* V_Ge near the interface of Si₀.₅Ge₀.₅ grown pseudomorphically on Si(001), 4.9 Å deep in Si₀.₅Ge₀.₅ from interface 1, site coordinated by 2 Ge and 2 Si: HSE (remark: one site in one model; shallow levels aren't counted) energetically favoured charge state with EF at the top of the Si₀.₅Ge₀.₅ valence band 0.00 e, stable charge q at the Si₀.₅Ge₀.₅ conduction-band edge Fermi level position -2 e
* O vacancy with added N near the interface of SiO2 on Si0.5Ge0.5(001) strained to Si, within Si₀.₅Ge₀.₅, 0.3 Å from interface no. 1: HISS (remark: one site in one model; shallow levels aren't counted) energetically favoured charge state with EF at the top of the Si₀.₅Ge₀.₅ valence band 0.00 e, stable charge q at the Si₀.₅Ge₀.₅ conduction-band edge Fermi level position -1 e